Calculated properties

Crystal & Case & Functional & Remark & Core-level Hf 4f7/2 binding-energy shift (relative to the substrate's own line) [eV] \\
\hline
hydroxyl-covered monoclinic HfO₂(1̄11) with OH densities of 2.3 nm⁻² (terminal) and 2.3 nm⁻² (bridging) & surface Hf atom (bonded to 7 O; 1.6 Å below the adsorbate-free surface's top heavy atom) beside intact adsorbed NMe3, adsorbed at an areal density of 0.76/nm² & HSE06 ΔSCF on r²SCAN+rVV10 geometries & its lab check passed, but had no case like this; less sure for a transition metal in a compound & 0.32 \\